Calculated properties

According to HISS, In vacancy with 2 added H atoms near the amorphous HfO2/amorphous In3GaZn2O8 interface (in the amorphous In3GaZn2O8, 3.2 Å away from interface 1) (remark: one site in one model; a metastable level in HSE06; the passivant doesn't stay bonded at the defect; the same calculation in HSE06 missed its lab check) has a defect level (+1/0) above E_V of a-In3GaZn2O8 of 1.79 eV.

At the HSE06 level, Al on In's site near the interface of amorphous Al2O3 on amorphous In3GaZn2O8 (0.1 Å into the amorphous Al2O3 from interface 1) (remark: one site in one model; a metastable level; the glass itself may hold the carrier; this method missed its lab check) shows a defect level (+2/+1) above E_V of a-In3GaZn2O8 of 1.26 eV and a defect level (+1/0) above E_V of a-In3GaZn2O8 of 0.78 eV.